Relaxed structures from a DFT study of Mg on In's site next to Sn on In's site in In2O3 (Ia-3)

They can include metastable forms and reference structures, such as a clean host or a free molecule. Learned potentials proposed many of the starting structures, and made any amorphous part.

A periodic cell (In62MgO96Sn, charge +1, net moment 1 μB), relaxed in HSE06:
160
Lattice="-10.1395 0 10.1395 -10.1395 0 -10.1395 0 -10.1395 -10.1395" pbc="T T T"
In -10.481 -10.131 -17.741
O -8.945 -9.019 -16.751
O -11.699 -8.946 -16.319
In -10.143 -7.588 -15.561
In -7.604 -9.789 -15.209
O -13.642 -8.953 -14.086
O -8.974 -8.508 -13.974
O -11.257 -6.645 -14.024
O -6.315 -8.968 -13.558
In -12.668 -7.608 -12.678
Sn -7.62 -7.598 -12.656
In -10.474 -5.082 -12.688
O -8.914 -6.26 -11.781
O -11.297 -9.015 -11.697
O -6.261 -6.71 -11.37
O -8.501 -8.92 -11.301
O -14.076 -8.572 -11.328
O -3.967 -8.566 -11.322
O -11.682 -6.258 -11.262
O -11.256 -3.503 -11.348
In -10.127 -7.576 -10.47
Mg -7.568 -5.515 -10.158
In -12.656 -4.729 -10.151
In -12.664 -9.797 -10.141
In -2.543 -9.786 -10.133
In -15.201 -7.597 -9.798
In -5.093 -7.607 -9.785
In -10.166 -2.48 -9.841
O -8.405 -3.82 -9.283
O -6.65 -8.965 -9.021
O -16.772 -8.936 -9.005
O -9.011 -6.542 -8.973
O -13.624 -6.259 -9.02
O -3.503 -6.27 -9.036
O -11.713 -1.19 -9.019
O -11.237 -8.562 -8.943
O -1.112 -8.574 -8.942
O -14.043 -3.509 -8.948
O -14.012 -9.021 -8.573
O -3.882 -9.027 -8.568
O -16.394 -6.178 -8.573
O -6.268 -6.196 -8.612
O -11.223 -3.946 -8.599
O -8.948 -1.128 -8.573
In -15.543 -10.129 -7.595
In -17.74 -7.592 -7.601
In -12.685 -7.618 -7.598
In -7.599 -7.586 -7.625
In -2.54 -7.603 -7.606
In -9.835 -5.152 -7.574
In -14.856 -5.067 -7.605
In -4.749 -5.085 -7.628
In -12.658 -2.535 -7.599
In -7.58 -2.506 -7.603
O -6.277 -3.949 -6.651
O -8.948 -9.014 -6.644
O -11.365 -6.204 -6.615
O -1.194 -6.181 -6.642
O -16.397 -3.964 -6.614
O -14.01 -1.125 -6.629
O -9.032 -3.532 -6.369
O -6.192 -8.575 -6.266
O -14.11 -6.636 -6.254
O -3.958 -6.638 -6.268
O -11.245 -1.569 -6.269
O -11.716 -8.953 -6.179
O -16.329 -8.572 -6.227
O -18.707 -6.259 -6.184
O -8.588 -6.28 -6.174
O -13.631 -3.878 -6.191
O -3.518 -3.881 -6.193
O -6.63 -1.186 -6.17
In -10.155 -7.628 -5.397
In -15.211 -2.547 -5.4
In -5.062 -2.543 -5.415
In -7.604 -9.799 -5.073
In -12.7 -5.418 -5.051
In -2.544 -5.413 -5.078
In -17.762 -4.719 -5.061
In -7.596 -4.737 -5.09
In -12.681 -0.344 -5.069
In -10.146 -2.545 -4.752
In -15.215 -7.596 -4.711
In -5.069 -7.612 -4.728
O -6.635 -6.265 -3.96
O -11.714 -3.877 -3.957
O -1.567 -3.88 -3.961
O -8.586 -1.175 -3.968
O -13.68 -8.948 -3.945
O -9.025 -8.574 -3.873
O -11.283 -6.642 -3.872
O -16.868 -6.309 -3.896
O -6.192 -3.507 -3.887
O -14.104 -1.576 -3.87
O -3.967 -1.561 -3.87
O -16.331 -3.547 -3.843
O -8.955 -3.941 -3.556
O -6.264 -9.027 -3.499
O -14.068 -6.184 -3.487
O -3.873 -6.191 -3.503
O -19.092 -3.952 -3.497
O -11.337 -1.119 -3.512
In -9.8 -10.128 -2.543
In -12.691 -7.601 -2.521
In -7.602 -7.601 -2.536
In -15.596 -5.082 -2.478
In -10.488 -5.066 -2.543
In -5.413 -5.074 -2.54
In -17.757 -2.552 -2.504
In -12.687 -2.537 -2.531
In -7.602 -2.536 -2.55
In -2.54 -2.539 -2.546
In -14.87 -0.005 -2.527
In -9.804 -0.012 -2.537
In -4.723 0.001 -2.514
O -11.342 -9.019 -1.565
O -8.947 -6.17 -1.578
O -14.047 -3.964 -1.555
O -3.875 -3.959 -1.567
O -16.409 -1.128 -1.556
O -6.26 -1.123 -1.575
O -6.183 -6.636 -1.193
O -11.26 -3.498 -1.202
O -9.02 -1.551 -1.202
O -19.17 -1.534 -1.2
O -8.573 -8.931 -1.111
O -11.708 -6.257 -1.119
O -6.638 -3.873 -1.126
O -13.648 -1.197 -1.111
O -3.498 -1.194 -1.111
O -16.846 -3.9 -1.021
In -10.143 -7.596 -0.346
In -15.231 -2.548 -0.328
In -5.057 -2.545 -0.345
In -7.604 -5.411 -0.004
In -12.677 -4.725 0.005
In -7.585 -0.364 0
In -17.74 -0.325 0
In -10.14 -2.533 0.341
O -8.57 -3.873 1.113
O -11.701 -1.189 1.115
O -9.02 -6.634 1.193
O -14.096 -3.503 1.197
O -6.168 -1.587 1.196
O -16.324 -1.545 1.204
O -11.333 -3.949 1.56
O -8.937 -1.117 1.557
In -9.798 -5.064 2.528
In -12.677 -2.537 2.534
In -7.601 -2.54 2.537
In -10.477 -0.004 2.536
In -5.412 -0.006 2.544
O -14.016 -1.114 3.507
O -9.024 -3.503 3.877
O -11.257 -1.567 3.873
O -6.632 -1.205 3.96
In -12.683 -0.346 5.073
In -10.142 -2.527 5.413
O -8.57 -1.2 6.191
O -11.341 -1.11 6.634

A periodic cell (In62MgO96Sn), relaxed in HSE06:
160
Lattice="-10.1395 0 10.1395 -10.1395 0 -10.1395 0 -10.1395 -10.1395" pbc="T T T"
O -8.949 -9.016 -16.744
O -11.701 -8.942 -16.32
In -10.142 -7.588 -15.558
In -7.598 -9.794 -15.211
O -13.643 -8.95 -14.087
O -8.967 -8.497 -13.974
O -11.263 -6.644 -14.025
O -6.31 -8.964 -13.56
In -4.721 -10.134 -12.654
In -12.671 -7.607 -12.673
In -10.478 -5.079 -12.683
Sn -7.614 -7.583 -12.649
O -8.921 -6.249 -11.79
O -11.298 -9.015 -11.697
O -6.256 -6.715 -11.374
O -8.497 -8.922 -11.312
O -14.08 -8.575 -11.329
O -3.955 -8.566 -11.323
O -11.692 -6.261 -11.259
O -11.246 -3.51 -11.341
In -10.122 -7.579 -10.473
In -12.672 -9.799 -10.137
In -2.532 -9.796 -10.131
Mg -7.598 -5.393 -10.103
In -12.667 -4.725 -10.141
In -15.206 -7.606 -9.792
In -5.097 -7.594 -9.796
In -10.114 -2.56 -9.788
O -6.639 -8.963 -9.025
O -16.777 -8.944 -9.006
O -9 -6.623 -8.988
O -13.641 -6.264 -9.026
O -3.497 -6.269 -9.035
O -8.561 -3.889 -9.042
O -11.697 -1.199 -9.025
O -11.253 -8.575 -8.95
O -1.11 -8.573 -8.942
O -14.094 -3.507 -8.946
O -14.017 -9.023 -8.566
O -3.879 -9.024 -8.573
O -16.402 -6.187 -8.569
O -6.261 -6.178 -8.618
O -11.341 -3.961 -8.574
O -8.939 -1.101 -8.565
In -9.768 -5.08 -7.65
In -10.482 -10.136 -7.6
In -5.414 -10.137 -7.599
In -17.743 -7.602 -7.599
In -12.668 -7.6 -7.605
In -7.602 -7.578 -7.641
In -2.54 -7.604 -7.608
In -14.864 -5.067 -7.607
In -4.748 -5.082 -7.624
In -7.608 -2.562 -7.63
In -12.671 -2.536 -7.609
In -10.481 -0.002 -7.603
O -8.945 -9.016 -6.645
O -11.327 -6.18 -6.645
O -1.193 -6.181 -6.641
O -16.408 -3.963 -6.631
O -6.264 -3.956 -6.631
O -14.017 -1.12 -6.634
O -6.193 -8.569 -6.269
O -14.099 -6.633 -6.259
O -3.955 -6.638 -6.265
O -9.026 -3.504 -6.261
O -11.258 -1.563 -6.262
O -11.713 -8.942 -6.178
O -16.326 -8.574 -6.229
O -18.708 -6.256 -6.186
O -8.569 -6.262 -6.195
O -13.645 -3.875 -6.186
O -3.511 -3.879 -6.19
O -6.639 -1.195 -6.185
In -10.136 -7.596 -5.423
In -15.214 -2.543 -5.407
In -5.072 -2.539 -5.415
In -7.611 -9.793 -5.075
In -12.675 -5.411 -5.074
In -2.544 -5.412 -5.076
In -17.759 -4.715 -5.066
In -7.61 -4.724 -5.076
In -12.681 -0.344 -5.072
In -15.21 -7.59 -4.715
In -5.074 -7.607 -4.73
In -10.144 -2.537 -4.733
O -6.64 -6.26 -3.953
O -11.711 -3.875 -3.952
O -1.568 -3.878 -3.959
O -13.676 -8.946 -3.948
O -9.029 -8.57 -3.878
O -11.274 -6.635 -3.879
O -16.862 -6.307 -3.907
O -16.33 -3.539 -3.876
O -6.191 -3.5 -3.874
O -14.099 -1.573 -3.873
O -3.964 -1.56 -3.869
O -8.578 -1.162 -3.949
O -6.263 -9.024 -3.503
O -14.058 -6.18 -3.498
O -3.878 -6.19 -3.502
O -19.094 -3.953 -3.506
O -8.95 -3.939 -3.499
O -11.333 -1.112 -3.504
In -12.685 -7.598 -2.529
In -7.605 -7.606 -2.537
In -15.587 -5.076 -2.483
In -10.487 -5.067 -2.535
In -5.415 -5.072 -2.537
In -17.747 -2.568 -2.501
In -12.681 -2.537 -2.529
In -7.604 -2.534 -2.536
In -2.531 -2.537 -2.534
In -14.87 -0.007 -2.529
In -9.796 -0.002 -2.536
O -11.337 -9.021 -1.569
O -8.946 -6.183 -1.569
O -14.01 -3.967 -1.562
O -3.874 -3.957 -1.568
O -16.407 -1.124 -1.563
O -6.259 -1.119 -1.573
O -6.183 -6.64 -1.19
O -11.249 -3.496 -1.194
O -19.165 -1.564 -1.189
O -9.019 -1.543 -1.19
O -8.57 -8.943 -1.113
O -11.704 -6.26 -1.119
O -16.788 -3.923 -1.093
O -6.638 -3.876 -1.116
O -13.648 -1.199 -1.111
O -3.501 -1.194 -1.11
In -10.14 -7.605 -0.347
In -15.236 -2.567 -0.343
In -5.065 -2.542 -0.344
In -7.604 -5.416 -0.001
In -12.673 -4.724 0.005
In -7.587 -0.353 0.002
In -17.745 -0.344 0.005
In -10.14 -2.529 0.346
O -8.572 -3.874 1.112
O -11.704 -1.193 1.119
O -9.023 -6.638 1.196
O -14.094 -3.504 1.196
O -16.322 -1.564 1.195
O -6.18 -1.576 1.194
O -11.332 -3.95 1.565
O -8.942 -1.112 1.561
In -9.797 -5.065 2.53
In -12.679 -2.537 2.536
In -7.603 -2.535 2.535
In -15.554 -0.008 2.536
O -14.016 -1.115 3.509
O -9.029 -3.498 3.873
O -11.257 -1.563 3.876
O -6.637 -1.199 3.957
In -12.681 -0.341 5.072
In -10.14 -2.526 5.416
O -8.566 -1.2 6.195
O -11.339 -1.11 6.636
In -9.792 -0.003 7.607

A periodic cell (In62MgO96Sn, charge +1, net moment 1 μB), relaxed in DD-r2SCAN (23.2% exact exchange):
160
Lattice="-10.079 0 10.079 -10.079 0 -10.079 0 -10.079 -10.079" pbc="T T T"
In -10.421 -10.069 -17.632
O -8.89 -8.97 -16.651
O -11.631 -8.889 -16.217
In -10.082 -7.543 -15.466
In -7.558 -9.729 -15.115
O -13.561 -8.896 -14.003
O -8.923 -8.455 -13.887
O -11.187 -6.604 -13.937
O -6.281 -8.917 -13.476
In -4.697 -10.077 -12.578
In -12.593 -7.561 -12.6
Sn -7.575 -7.552 -12.579
In -10.41 -5.05 -12.611
O -8.858 -6.218 -11.711
O -11.232 -8.961 -11.625
O -13.995 -8.52 -11.262
O -3.946 -8.514 -11.256
O -6.22 -6.679 -11.304
O -11.189 -3.481 -11.282
O -8.452 -8.863 -11.231
O -11.612 -6.221 -11.191
In -10.065 -7.528 -10.404
In -12.588 -9.738 -10.08
In -2.531 -9.725 -10.072
Mg -7.516 -5.478 -10.109
In -12.582 -4.701 -10.089
In -10.121 -2.455 -9.784
In -15.111 -7.553 -9.739
In -5.064 -7.559 -9.727
O -8.369 -3.8 -9.225
O -16.672 -8.885 -8.953
O -6.614 -8.906 -8.968
O -13.543 -6.225 -8.968
O -3.483 -6.234 -8.984
O -11.651 -1.18 -8.964
O -11.167 -8.508 -8.885
O -1.104 -8.521 -8.885
O -8.962 -6.49 -8.916
O -13.964 -3.487 -8.892
O -6.235 -6.15 -8.561
O -13.927 -8.971 -8.522
O -3.859 -8.973 -8.515
O -16.298 -6.142 -8.522
O -11.159 -3.921 -8.546
O -8.898 -1.123 -8.52
In -15.45 -10.07 -7.55
In -2.526 -7.555 -7.56
In -17.634 -7.549 -7.556
In -7.556 -7.534 -7.579
In -4.722 -5.051 -7.583
In -14.77 -5.036 -7.561
In -12.586 -2.52 -7.551
In -12.613 -7.574 -7.55
In -9.787 -5.121 -7.518
In -7.54 -2.483 -7.542
O -8.893 -8.959 -6.605
O -11.307 -6.164 -6.571
O -1.189 -6.141 -6.602
O -16.303 -3.942 -6.582
O -6.245 -3.927 -6.609
O -13.926 -1.113 -6.589
O -8.984 -3.508 -6.329
O -16.229 -8.521 -6.193
O -6.155 -8.519 -6.23
O -14.033 -6.595 -6.218
O -3.939 -6.597 -6.232
O -13.551 -3.852 -6.151
O -3.497 -3.855 -6.153
O -11.177 -1.558 -6.232
O -11.648 -8.897 -6.138
O -18.595 -6.225 -6.144
O -8.541 -6.243 -6.13
O -6.589 -1.179 -6.125
In -10.096 -7.584 -5.361
In -15.122 -2.529 -5.368
In -5.031 -2.529 -5.38
In -7.551 -4.709 -5.056
In -7.56 -9.74 -5.042
In -12.629 -5.383 -5.016
In -2.529 -5.38 -5.046
In -17.654 -4.692 -5.033
In -12.607 -0.341 -5.037
In -5.038 -7.566 -4.7
In -15.127 -7.548 -4.682
In -10.086 -2.528 -4.722
O -13.598 -8.891 -3.925
O -16.769 -6.273 -3.875
O -6.597 -6.23 -3.938
O -11.643 -3.851 -3.936
O -1.558 -3.854 -3.939
O -6.152 -3.486 -3.86
O -8.535 -1.17 -3.946
O -8.974 -8.524 -3.846
O -11.214 -6.602 -3.844
O -16.229 -3.523 -3.829
O -14.022 -1.566 -3.844
O -3.947 -1.551 -3.844
O -6.229 -8.976 -3.477
O -13.983 -6.144 -3.464
O -3.848 -6.15 -3.481
O -18.975 -3.932 -3.477
O -8.898 -3.921 -3.532
O -11.271 -1.108 -3.489
In -9.741 -10.071 -2.526
In -12.615 -7.555 -2.505
In -7.557 -7.558 -2.52
In -15.502 -5.047 -2.461
In -10.423 -5.036 -2.526
In -5.38 -5.044 -2.524
In -17.646 -2.543 -2.49
In -12.61 -2.521 -2.514
In -7.558 -2.521 -2.532
In -2.527 -2.524 -2.531
In -14.782 -0.005 -2.51
In -9.746 -0.01 -2.521
O -11.276 -8.97 -1.555
O -8.89 -6.133 -1.568
O -3.851 -3.939 -1.557
O -6.226 -1.112 -1.566
O -13.948 -3.943 -1.548
O -16.313 -1.12 -1.546
O -6.144 -6.598 -1.188
O -11.184 -3.477 -1.196
O -19.056 -1.532 -1.192
O -8.968 -1.54 -1.196
O -8.522 -8.879 -1.1
O -11.637 -6.222 -1.109
O -6.599 -3.848 -1.115
O -13.567 -1.192 -1.099
O -3.478 -1.189 -1.101
O -16.729 -3.886 -1.033
In -10.082 -7.552 -0.342
In -15.141 -2.54 -0.329
In -5.027 -2.529 -0.341
In -7.558 -5.379 -0.003
In -12.6 -4.696 0.004
In -7.541 -0.358 0.001
In -17.634 -0.326 0
In -10.078 -2.517 0.339
O -8.519 -3.848 1.103
O -11.63 -1.182 1.107
O -8.969 -6.596 1.189
O -14.015 -3.48 1.193
O -6.129 -1.574 1.19
O -16.231 -1.545 1.2
O -8.882 -1.106 1.549
O -11.267 -3.928 1.552
In -9.74 -5.034 2.514
In -12.601 -2.521 2.519
In -7.556 -2.524 2.522
In -10.414 -0.003 2.522
In -5.382 -0.003 2.529
O -13.931 -1.105 3.486
O -11.188 -1.557 3.85
O -8.973 -3.482 3.851
O -6.595 -1.198 3.938
In -12.608 -0.343 5.045
In -10.08 -2.513 5.381
O -8.517 -1.195 6.154
O -11.275 -1.101 6.596

A periodic cell (In62MgO96Sn), relaxed in DD-r2SCAN (23.2% exact exchange):
160
Lattice="-10.079 0 10.079 -10.079 0 -10.079 0 -10.079 -10.079" pbc="T T T"
O -8.893 -8.966 -16.644
O -11.631 -8.887 -16.219
In -10.081 -7.544 -15.464
In -7.552 -9.738 -15.121
O -13.561 -8.895 -14.006
O -8.915 -8.446 -13.89
O -11.192 -6.604 -13.938
O -6.275 -8.913 -13.48
In -4.694 -10.073 -12.579
In -12.595 -7.561 -12.597
Sn -7.568 -7.538 -12.574
In -10.414 -5.048 -12.606
O -8.866 -6.21 -11.722
O -11.233 -8.964 -11.628
O -14 -8.524 -11.264
O -3.934 -8.514 -11.258
O -6.214 -6.679 -11.311
O -11.177 -3.488 -11.275
O -8.446 -8.867 -11.244
O -11.622 -6.226 -11.188
In -10.061 -7.536 -10.411
In -12.596 -9.741 -10.077
In -2.517 -9.737 -10.071
In -12.591 -4.697 -10.081
Mg -7.555 -5.359 -10.043
In -15.115 -7.561 -9.734
In -5.066 -7.548 -9.738
In -10.054 -2.544 -9.731
O -16.677 -8.889 -8.956
O -6.599 -8.907 -8.975
O -13.559 -6.229 -8.976
O -3.475 -6.234 -8.984
O -8.51 -3.864 -8.991
O -11.627 -1.194 -8.975
O -11.182 -8.524 -8.895
O -1.1 -8.522 -8.886
O -8.95 -6.586 -8.932
O -14.013 -3.485 -8.891
O -6.225 -6.138 -8.566
O -13.93 -8.971 -8.515
O -3.853 -8.973 -8.521
O -16.307 -6.148 -8.518
O -11.275 -3.939 -8.523
O -8.882 -1.092 -8.514
In -10.418 -10.075 -7.555
In -5.382 -10.076 -7.555
In -17.638 -7.557 -7.554
In -12.592 -7.554 -7.561
In -2.524 -7.559 -7.563
In -7.555 -7.532 -7.596
In -4.72 -5.051 -7.579
In -14.776 -5.036 -7.563
In -9.71 -5.049 -7.605
In -12.595 -2.52 -7.564
In -7.561 -2.547 -7.585
In -10.418 -0.002 -7.558
O -8.889 -8.964 -6.606
O -11.261 -6.14 -6.606
O -1.187 -6.142 -6.601
O -16.312 -3.942 -6.592
O -6.228 -3.935 -6.591
O -13.932 -1.11 -6.595
O -16.226 -8.523 -6.195
O -6.152 -8.518 -6.234
O -14.017 -6.594 -6.225
O -3.934 -6.598 -6.23
O -8.517 -6.227 -6.155
O -3.489 -3.853 -6.15
O -8.975 -3.483 -6.227
O -11.189 -1.553 -6.227
O -11.642 -8.885 -6.139
O -18.596 -6.222 -6.147
O -13.564 -3.85 -6.147
O -6.6 -1.191 -6.145
In -10.075 -7.55 -5.39
In -15.123 -2.528 -5.374
In -5.041 -2.525 -5.382
In -7.565 -9.736 -5.045
In -12.6 -5.378 -5.044
In -2.528 -5.379 -5.045
In -17.652 -4.689 -5.036
In -7.565 -4.696 -5.045
In -12.606 -0.342 -5.042
In -5.043 -7.562 -4.702
In -15.12 -7.544 -4.689
In -10.084 -2.522 -4.706
O -13.594 -8.889 -3.928
O -8.978 -8.519 -3.852
O -11.204 -6.596 -3.855
O -16.762 -6.272 -3.886
O -6.6 -6.225 -3.932
O -1.559 -3.852 -3.938
O -11.642 -3.849 -3.932
O -8.528 -1.158 -3.929
O -16.229 -3.518 -3.85
O -6.151 -3.479 -3.848
O -14.018 -1.563 -3.848
O -3.943 -1.55 -3.844
O -6.228 -8.974 -3.482
O -13.971 -6.14 -3.478
O -3.852 -6.15 -3.481
O -18.978 -3.932 -3.486
O -8.895 -3.918 -3.479
O -11.269 -1.102 -3.483
In -12.609 -7.552 -2.515
In -7.56 -7.56 -2.523
In -15.493 -5.046 -2.467
In -10.423 -5.037 -2.521
In -5.382 -5.041 -2.522
In -17.642 -2.553 -2.486
In -12.606 -2.522 -2.514
In -7.56 -2.519 -2.521
In -2.516 -2.521 -2.519
In -14.782 -0.007 -2.514
In -9.739 -0.002 -2.522
O -11.271 -8.97 -1.56
O -8.89 -6.143 -1.56
O -13.924 -3.947 -1.554
O -3.849 -3.935 -1.559
O -16.312 -1.115 -1.554
O -6.224 -1.109 -1.564
O -6.144 -6.6 -1.186
O -11.179 -3.475 -1.19
O -19.054 -1.554 -1.184
O -8.969 -1.534 -1.185
O -8.518 -8.887 -1.104
O -11.634 -6.224 -1.111
O -16.688 -3.899 -1.084
O -6.599 -3.85 -1.107
O -13.567 -1.194 -1.101
O -3.48 -1.188 -1.101
In -10.08 -7.56 -0.344
In -15.144 -2.552 -0.341
In -5.035 -2.526 -0.342
In -7.558 -5.383 -0.001
In -12.596 -4.696 0.004
In -7.543 -0.35 0.002
In -17.639 -0.342 0.004
In -10.079 -2.514 0.343
O -8.52 -3.849 1.102
O -11.634 -1.188 1.11
O -8.972 -6.599 1.19
O -14.011 -3.483 1.191
O -16.221 -1.555 1.19
O -6.141 -1.566 1.189
O -11.265 -3.929 1.556
O -8.886 -1.102 1.552
In -9.738 -5.035 2.515
In -12.603 -2.522 2.521
In -7.558 -2.52 2.52
In -15.46 -0.008 2.521
O -13.93 -1.105 3.487
O -8.978 -3.478 3.847
O -11.187 -1.553 3.851
O -6.597 -1.194 3.935
In -12.605 -0.338 5.042
In -10.079 -2.511 5.383
O -8.514 -1.195 6.155
O -11.274 -1.1 6.596
In -9.734 -0.003 7.561

A periodic cell (In62MgO96Sn, charge +1, net moment 1 μB), relaxed in r2SCAN:
160
Lattice="-10.1569 0 10.1569 -10.1569 0 -10.1569 0 -10.1569 -10.1569" pbc="T T T"
In -10.496 -10.152 -17.775
O -8.961 -9.035 -16.781
O -11.721 -8.96 -16.347
In -10.161 -7.603 -15.587
In -7.615 -9.811 -15.237
O -13.666 -8.967 -14.112
O -8.99 -8.52 -14
O -11.277 -6.657 -14.046
O -6.323 -8.981 -13.582
In -4.733 -10.155 -12.676
In -12.692 -7.621 -12.699
Sn -7.635 -7.608 -12.677
In -10.494 -5.09 -12.706
O -8.928 -6.261 -11.797
O -11.32 -9.035 -11.72
O -6.274 -6.708 -11.385
O -11.269 -3.511 -11.365
O -8.515 -8.939 -11.324
O -14.105 -8.588 -11.348
O -3.974 -8.576 -11.345
O -11.706 -6.273 -11.278
In -10.146 -7.6 -10.494
In -12.689 -9.813 -10.155
In -12.683 -4.736 -10.168
In -2.543 -9.807 -10.15
Mg -7.607 -5.507 -10.144
In -15.229 -7.61 -9.812
In -5.1 -7.616 -9.805
In -10.156 -2.518 -9.841
O -8.488 -3.874 -9.196
O -3.508 -6.282 -9.05
O -6.655 -8.982 -9.043
O -16.804 -8.949 -9.022
O -11.261 -8.583 -8.962
O -1.112 -8.586 -8.958
O -9.02 -6.606 -8.998
O -13.653 -6.27 -9.04
O -14.085 -3.511 -8.96
O -11.724 -1.198 -9.04
O -14.036 -9.035 -8.584
O -3.885 -9.045 -8.583
O -16.426 -6.185 -8.581
O -6.281 -6.2 -8.631
O -11.287 -3.958 -8.605
O -8.957 -1.121 -8.587
In -15.573 -10.148 -7.608
In -17.773 -7.607 -7.613
In -12.695 -7.62 -7.617
In -7.608 -7.604 -7.642
In -2.544 -7.618 -7.618
In -14.884 -5.074 -7.617
In -9.804 -5.126 -7.642
In -4.759 -5.095 -7.637
In -12.683 -2.537 -7.616
In -7.601 -2.535 -7.635
O -8.959 -9.031 -6.658
O -11.355 -6.194 -6.654
O -1.198 -6.191 -6.654
O -6.284 -3.959 -6.659
O -16.429 -3.974 -6.613
O -14.036 -1.126 -6.641
O -6.198 -8.591 -6.279
O -3.966 -6.651 -6.278
O -14.123 -6.646 -6.268
O -9.049 -3.526 -6.345
O -11.267 -1.569 -6.279
O -11.734 -8.958 -6.189
O -16.355 -8.584 -6.24
O -18.74 -6.271 -6.191
O -8.586 -6.28 -6.204
O -13.657 -3.881 -6.199
O -3.521 -3.886 -6.201
O -6.648 -1.193 -6.188
In -10.16 -7.621 -5.424
In -15.237 -2.551 -5.405
In -5.075 -2.544 -5.425
In -7.62 -9.811 -5.083
In -12.704 -5.424 -5.077
In -2.549 -5.421 -5.085
In -17.798 -4.729 -5.065
In -7.612 -4.74 -5.097
In -12.703 -0.343 -5.08
In -10.164 -2.547 -4.757
In -15.236 -7.608 -4.725
In -5.079 -7.623 -4.737
O -13.7 -8.96 -3.956
O -6.651 -6.275 -3.967
O -11.74 -3.88 -3.961
O -1.57 -3.884 -3.967
O -8.599 -1.176 -3.971
O -9.044 -8.58 -3.884
O -11.298 -6.65 -3.887
O -16.893 -6.318 -3.906
O -6.203 -3.509 -3.89
O -14.133 -1.578 -3.875
O -3.975 -1.563 -3.875
O -16.356 -3.553 -3.83
O -6.278 -9.042 -3.504
O -14.085 -6.19 -3.499
O -3.881 -6.2 -3.506
O -19.122 -3.956 -3.499
O -8.972 -3.95 -3.546
O -11.359 -1.119 -3.516
In -7.618 -2.541 -2.55
In -9.818 -10.143 -2.547
In -12.709 -7.614 -2.532
In -7.619 -7.612 -2.542
In -15.615 -5.107 -2.487
In -10.509 -5.074 -2.546
In -5.424 -5.081 -2.544
In -17.794 -2.544 -2.513
In -12.712 -2.539 -2.539
In -2.541 -2.54 -2.545
In -14.898 -0.001 -2.532
In -9.82 -0.012 -2.544
O -11.363 -9.033 -1.571
O -8.965 -6.179 -1.578
O -14.089 -3.969 -1.554
O -3.881 -3.966 -1.571
O -16.437 -1.133 -1.561
O -6.274 -1.123 -1.577
O -6.195 -6.648 -1.194
O -11.293 -3.501 -1.201
O -9.041 -1.558 -1.201
O -19.203 -1.542 -1.202
O -8.588 -8.946 -1.114
O -11.734 -6.266 -1.123
O -6.652 -3.879 -1.124
O -13.669 -1.2 -1.113
O -3.505 -1.196 -1.111
O -16.885 -3.908 -1.002
In -10.161 -7.608 -0.346
In -15.248 -2.537 -0.32
In -5.069 -2.549 -0.345
In -7.617 -5.419 -0.002
In -12.7 -4.734 0.01
In -7.601 -0.365 0.002
In -17.775 -0.325 0.002
In -10.161 -2.536 0.345
O -8.585 -3.878 1.117
O -11.726 -1.194 1.118
O -9.038 -6.647 1.197
O -14.119 -3.507 1.201
O -6.183 -1.592 1.203
O -16.349 -1.547 1.205
O -11.353 -3.958 1.566
O -8.954 -1.116 1.564
In -9.815 -5.074 2.535
In -12.699 -2.541 2.544
In -7.617 -2.543 2.547
In -10.497 -0.001 2.542
In -5.42 -0.007 2.547
O -14.039 -1.114 3.513
O -9.044 -3.507 3.886
O -11.276 -1.567 3.881
O -6.645 -1.21 3.973
In -12.704 -0.341 5.081
In -10.163 -2.53 5.424
O -8.586 -1.198 6.198
O -11.362 -1.108 6.648
